| crystal | case | method | remark | result |
|---|---|---|---|---|
| OH-terminated amorphous SiO2 (4.1 OH nm⁻²) | etch step (*O)2SiCl2 + HCl(g) → (*O)SiCl3 + *OH (HCl breaking the Si-O back bond; once the site has reacted with 1 HCl), at the Si atom initially bonded to two O (1.60, 1.61 Å) and two Cl (2.03, 2.04 Å), 1.61 Å bond cleaved, 1.45 nm² surface cell | r2SCAN+rVV10 | one patch of a glass that a learned potential made; one site of one small amorphous model; the surface is metastable, as it has a lower form | Si-Cl distance at the transition state (a bond that the reaction forms) 2.64 Å; O-H distance at the transition state (a bond that the reaction forms) 1.11 Å; scissile Cl–H bond length in the transition structure 1.67 Å; scissile Si–O bond length in the transition structure 1.76 Å; lower bound on the imaginary frequency of the transition state 270 1/cm |
| Si0.5Ge0.5(100)-2×1 capped with one Cl per dimer atom | etch step (*Ge)(*Si)SiCl2 + HCl(g) → (*Si)SiCl3 + *GeH (HCl breaking the Si-Ge back bond; once the site has reacted with 1 Cl2), 1.22 nm² supercell | r2SCAN+rVV10 | includes the strain of a crowded layer; one random arrangement of the alloy | r(Si-Cl) at the TS, bond formed 2.30 Å; r(Ge-H) at the TS, bond formed 1.82 Å; r(Cl-H) at the TS, bond broken 1.73 Å; r(Si-Ge) at the TS, bond broken 2.64 Å; lower bound on the imaginary frequency of the transition state 839 1/cm |
| H/Si(110) (1 H on each first-layer Si) | reaction Si-H* + SnCl4 → Si-Cl* + SnHCl3, surface cell area 1.25 nm² | r2SCAN+rVV10 | - | dTS(Si–Cl) of the bond formed in the reaction 2.53 Å; dTS(Sn–H) of the bond formed in the reaction 1.86 Å; dTS(Si–H) of the bond cleaved in the reaction 1.91 Å; dTS(Sn–Cl) of the bond cleaved in the reaction 2.57 Å; lower bound on the imaginary frequency of the transition state 147 1/cm; zero-point vibrational energy (ZPVE) correction to the transition-state energy vs separated reactants -0.05 eV |
| β-Si3N4(0001) with 6.0 × 10¹⁴ NH2/cm² and 6.0 × 10¹⁴ NH/cm² | etch step (*N)2(*NH)Si(CF3) + HCl(g) → (*N)2(*NH)SiCl + CHF3(g) (HCl replacing CF3), cell area 1.50 nm² | r2SCAN+rVV10 | - | Si-Cl distance at the transition state (a bond that the reaction forms) 3.60 Å; C-H distance at the transition state (a bond that the reaction forms) 1.46 Å; scissile Cl–H bond length in the transition structure 1.52 Å; scissile Si–C bond length in the transition structure 2.74 Å; lower bound on the imaginary frequency of the transition state 719 1/cm |
| clean (110) surface of molybdenum | reaction SiMe3Cl → SiMe3* + Cl* (SiMe3Cl = chlorotrimethylsilane), surface cell area 1.12 nm² | r2SCAN+rVV10 | - | dTS(Si–Cl) of the bond cleaved in the reaction 2.39 Å; lower bound on the imaginary frequency of the transition state 172 1/cm; zero-point vibrational energy (ZPVE) correction to the transition-state energy vs separated reactants -0.04 eV |